First-principles data

SnGeSiN4 (space group Cm), point defect In_Sn, sublattice concentration 1/4 by PBEsol → lattice constant a 10.23 Å, lattice constant b 5.926 Å, lattice constant c 5.936 Å, mean distance from the doped site to its 6 nearest neighbours 2.160 Å, change in volume per atom 0.323 %
Bi2Te (space group P-3m1), Sb substituting for Bi (site 3 of 4), 1 in 24 by r2SCAN+rVV10 (remark: doubtful) → density of states within about 0.4 eV of the Fermi level 0.496 states/eV per atom